{"formula": "splitting of Al(CH3)3I* into Al(CH3)2I* + CH3* on the mixed aluminum/scandium-terminated Al3Sc(111) surface", "xc": "optB88-vdW//rev-vdW-DF2", "remark": "the same calculation in rev-vdW-DF2 missed its lab check; an adsorbate has partly split; no saddle, as the path falls straight to the products", "energy of the proposed path's top above the adsorbed reactant [eV]": 0.47}
{"formula": "MoO(C6H6)* → MoO* + C6H6* on Mo(321)", "xc": "optB88-vdW//rev-vdW-DF2", "remark": "the same calculation in rev-vdW-DF2 missed its lab check; no saddle was found on the path", "energy of the proposed path's top above the adsorbed reactant [eV]": 0.33}
{"formula": "the reaction SiIOCH(CH3)2* → SiOCH(CH3)2* + I* on Si-terminated C54-TiSi2(111)", "xc": "r2SCAN+rVV10//rev-vdW-DF2", "remark": "the same calculation in rev-vdW-DF2 missed its lab check; no saddle, as the path falls straight to the products", "energy of the proposed path's top above the adsorbed reactant [eV]": 0.45}
{"formula": "reaction Ru(C2H5)(Cp)* → Ru(Cp)* + C2H5* on Ru(0001)", "xc": "optB88-vdW//rev-vdW-DF2", "remark": "the same calculation in rev-vdW-DF2 missed its lab check; no saddle, as the path falls straight to the products", "energy of the proposed path's top above the adsorbed reactant [eV]": 0.23}
{"formula": "surface reaction O3_ads → O2_ads + O_ads on Rh(111) with 4.0 × 10¹⁴ cm⁻² of preadsorbed Cl", "case": "periodic surface cell of 1.01 square nanometres", "xc": "RPBE//rev-vdW-DF2", "remark": "an adsorbed state may be short-lived; it may split as it lands; a stray imaginary mode, so a lower structure may lie near; no saddle was found on the path", "energy of the proposed path's top above the adsorbed reactant [eV]": 0.13}
{"formula": "conversion of Ta(N(CH3)2) to Ta plus N(CH3)2 (all adsorbed) on an Al3Ta(110) slab terminated by Al atoms", "xc": "optB88-vdW//rev-vdW-DF2", "remark": "the same calculation in rev-vdW-DF2 missed its lab check; no saddle was found on the path", "energy of the proposed path's top above the adsorbed reactant [eV]": 0.54}
{"formula": "H dissociation step SiH2OC(CH3)(CHC(CH3)(O))(ad) → SiHOC(CH3)(CHC(CH3)(O))(ad) + H(ad) on the Si-terminated PtSi(011) slab (bulk cell with b < a < c)", "xc": "rev-vdW-DF2", "remark": "this method missed its lab check; an earlier saddle may be higher; no saddle was found on the path", "energy of the proposed path's top above the adsorbed reactant [eV]": 0.00}
{"formula": "reaction IrO(EtCp)* → IrO* + (EtCp)* on Ir(211)", "xc": "rev-vdW-DF2", "remark": "this method missed its lab check; no saddle, as the path falls straight to the products", "energy of the proposed path's top above the adsorbed reactant [eV]": 0.11}
{"formula": "the reaction Ti(NH)Cl4* → Ti(HCl)NCl3* on N/Ti-terminated TiN(100)", "xc": "rev-vdW-DF2", "remark": "this method missed its lab check; no saddle was found on the path", "energy of the proposed path's top above the adsorbed reactant [eV]": 1.41}
{"formula": "the reaction SiCl2F* → SiCl2* + F* on Mo/Si-terminated tetragonal MoSi2(110)", "xc": "RPBE//rev-vdW-DF2", "remark": "no saddle was found on the path", "energy of the proposed path's top above the adsorbed reactant [eV]": 0.40}
{"formula": "reaction Al(C2H5)2(Cp)* → Al(C2H5)2* + (Cp)* on Al/Co-terminated CoAl(110)", "xc": "RPBE//rev-vdW-DF2", "remark": "the program warned about an electronic state; no saddle was found on the path", "energy of the proposed path's top above the adsorbed reactant [eV]": 0.26, "energy of the proposed path's top relative to the gas-phase reactant [eV]": -0.63}
{"formula": "SiH3OC(CH3)(CHC(CH3)(O))(ads) → SiH2OC(CH3)(CHC(CH3)(O))(ads) + H(ads) on Ni(111)", "xc": "r2SCAN+rVV10//rev-vdW-DF2", "remark": "the same calculation in rev-vdW-DF2 missed its lab check; a lower, chelated state may have been missed; it probably has a faster way to split; no saddle was found on the path; further bonds break past the saddle", "energy of the proposed path's top above the adsorbed reactant [eV]": 0.01}
{"formula": "reaction TaCp(CO)3* → Ta(CO)3* + (Cp)* on Si-terminated TaSi2(10-12)", "xc": "optB88-vdW//rev-vdW-DF2", "remark": "the same calculation in rev-vdW-DF2 missed its lab check; the surface itself rearranges; the barrier may be far too high, as the path may not begin at the reactant's lowest pose; no saddle was found on the path", "energy of the proposed path's top above the adsorbed reactant [eV]": 1.49}
{"formula": "decomposition of adsorbed Al(CH3CH(CH2)CH3)(CH3) to adsorbed Al(CH3) and CH3CH(CH2)CH3 on aluminum-terminated Al3Ti(110)", "xc": "RPBE//rev-vdW-DF2", "remark": "no saddle, as the path falls straight to the products", "energy of the proposed path's top above the adsorbed reactant [eV]": 0.12}
{"formula": "reaction Ta(N(CH3)2)5* → Ta(N(CH3)2)4* + N(CH3)2* on N-terminated ε-TaN(10-11)", "xc": "optB88-vdW//rev-vdW-DF2", "remark": "the same calculation in rev-vdW-DF2 missed its lab check; no saddle, as the path falls straight to the products", "energy of the proposed path's top above the adsorbed reactant [eV]": 0.01, "energy of the proposed path's top relative to the gas-phase reactant [eV]": -2.82}
{"formula": "AlH(CH3)* -> Al(CH3)* + H* on γ-TiAl(110) with Al termination", "xc": "r2SCAN+rVV10//rev-vdW-DF2", "remark": "the same calculation in rev-vdW-DF2 missed its lab check; no saddle, as the path falls straight to the products; the slab's lower magnetic state isn't used", "energy of the proposed path's top above the adsorbed reactant [eV]": 0.06}
{"formula": "reaction SiH2I2* → SiHI2* + H* on Si-terminated ZrSi2(021) (axes c < a < b)", "xc": "r2SCAN+rVV10//rev-vdW-DF2", "remark": "the same calculation in rev-vdW-DF2 missed its lab check; no saddle, as the path falls straight to the products; further bonds break past the saddle", "energy of the proposed path's top above the adsorbed reactant [eV]": 0.07, "energy of the proposed path's top relative to the gas-phase reactant [eV]": -0.58}
{"formula": "NbH3* → NbH2* + H* on the Si-terminated NbSi2(10-12) surface", "xc": "RPBE//rev-vdW-DF2", "remark": "the surface itself rearranges; no saddle, and the path may rise further", "energy of the proposed path's top above the adsorbed reactant [eV]": 0.08}
{"formula": "the reaction PF* → F* + P* on Al-terminated RuAl(100)", "xc": "optB88-vdW//rev-vdW-DF2", "remark": "the same calculation in rev-vdW-DF2 missed its lab check; no saddle, as the path falls straight to the products", "energy of the proposed path's top above the adsorbed reactant [eV]": 0.16}
{"formula": "Ir(CH2CHCH2)2(CH2CCH2)* → Ir(CH2CHCH2)2* + CH2CCH2* reaction on silicon-terminated IrSi(011) (axes b < a < c)", "xc": "r2SCAN+rVV10//rev-vdW-DF2", "remark": "the same calculation in rev-vdW-DF2 missed its lab check; the barrier may be far too high, as the path may not begin at the reactant's lowest pose; no saddle was found on the path", "energy of the proposed path's top above the adsorbed reactant [eV]": 0.82}
{"formula": "reaction Co(CH2CHCH2)* → Co* + CH2CHCH2* on Co/Si-terminated CoSi(100) precovered with 8.5 SiCl per nm²", "case": "periodic surface cell of 1.17 square nanometres", "xc": "r2SCAN+rVV10//rev-vdW-DF2", "remark": "the same calculation in rev-vdW-DF2 missed its lab check on clean surfaces' barriers; the search may have missed a lower arrangement of the layer; a lower path may have been missed; no saddle, and the path may rise further; the slab's lower magnetic state isn't used", "energy of the proposed path's top above the adsorbed reactant [eV]": 0.73}
{"formula": "the reaction Mo((CH3)3CNH)N* → MoN* + (CH3)3CNH* on Mo/N-terminated β-Mo2N(001)", "xc": "r2SCAN+rVV10//rev-vdW-DF2", "remark": "the same calculation in rev-vdW-DF2 missed its lab check; no saddle, as the path falls straight to the products", "energy of the proposed path's top above the adsorbed reactant [eV]": 0.95}
{"formula": "the reaction Rh(PF3)4* → Rh(PF3)3* + PF3* on Si-terminated MnP-type RhSi(011) (axes b < a < c)", "xc": "optB88-vdW//rev-vdW-DF2", "remark": "the same calculation in rev-vdW-DF2 missed its lab check; no saddle, as the path falls straight to the products", "energy of the proposed path's top above the adsorbed reactant [eV]": 0.08}
{"formula": "reaction Ni(iPr-amd)2* → Ni(iPr-amd)* + iPr-amd* on Al/Ni-terminated NiAl(110) precovered with 0.6 iPr-amd per nm²", "case": "1.64 nm² cell, iPr-amd: N,N'-diisopropylacetamidinate", "xc": "optB88-vdW//rev-vdW-DF2", "remark": "the same calculation in rev-vdW-DF2 missed its lab check on clean surfaces' barriers; the barrier may be far too high, as the top wasn't joined to the reactant; no saddle, as the path falls straight to the products", "energy of the proposed path's top above the adsorbed reactant [eV]": 0.31}